crystal & case & theory & remark & result \\
\hline
α-cristobalite SiO2(101) with 4.9 single silanols per nm² & etch step (*O)3Si(CF3) + HF(g) + H2O(g) → (*O)3SiF + CHF3(g) + H2O(g) (HF replacing CF3, with H2O as the proton's relay), 1.63 nm² cell & HSE06-D3(BJ)//r²SCAN+rVV10 & - & calculated gap of the thin slab with its surface states (before the step) 7.87 eV; highest occupied level of the slab (before the step, relative to vacuum) -9.34 eV; lowest unoccupied level of the slab (before the step, relative to vacuum) -1.47 eV; calculated gap of the thin slab with its surface states (after the step, with any gaseous product gone) 7.75 eV; highest occupied level of the slab (after the step, with any gaseous product gone, relative to vacuum) -9.15 eV; lowest unoccupied level of the slab (after the step, with any gaseous product gone, relative to vacuum) -1.40 eV \\
Si(100)-2×1 with the dangling bond of every dimer atom saturated by one H & etch step Br2(g) → Br (on a further Si) + Br (on a further Si), with the surface's Si-Si parted, and Si-H formed (the first reaction of Br2 near the Si-Si back bond of (*Si)SiBr3; once the site has reacted with 2 HBr), simulation box with 1.18 nm² in-plane area & HSE06-D3(BJ)//r²SCAN+rVV10 & its k-points omit Γ, so the gap may be too wide & calculated gap of the thin slab with its surface states (before the step) 2.24 eV; highest occupied level of the slab (before the step, relative to vacuum) -5.80 eV; lowest unoccupied level of the slab (before the step, relative to vacuum) -3.57 eV; calculated gap of the thin slab with its surface states (with the products adsorbed) 1.69 eV \\
Ge(100)-(2×1), with one H on each dimer atom & etch step (*Ge)2(*GeH)GeBr + HCl(g) → (*Ge)2GeBrCl + *GeH2 (HCl breaking the Ge-Ge dimer bond), 1.28 nm² cell & r²SCAN+rVV10 & its k-points omit Γ, so the gap may be too wide & calculated gap of the thin slab with its surface states (before the step) 1.39 eV; calculated gap of the thin slab with its surface states (at the transition state) 1.12 eV; calculated gap of the thin slab with its surface states (with the products adsorbed) 1.45 eV \\
4H-SiC(0001) with 1 ML H (one per top Si) & reaction Si-H* + AlMe3 → Si-AlMe2* + CH4 (ligand exchange on a hydrogen-ended surface), simulation box cross-sectional area: 0.98 nm2 & HSE06-D3(BJ)//r²SCAN+rVV10 & on the hexagonally stacked one of this polytype's two terraces & calculated gap of the thin slab with its surface states (before the step) 3.44 eV; highest occupied level of the slab (before the step, relative to vacuum) -6.51 eV; lowest unoccupied level of the slab (before the step, relative to vacuum) -3.07 eV; calculated gap of the thin slab with its surface states (at the transition state) 3.22 eV; calculated gap of the thin slab with its surface states (after the step, with any gaseous product gone) 3.44 eV; highest occupied level of the slab (after the step, with any gaseous product gone, relative to vacuum) -6.34 eV \\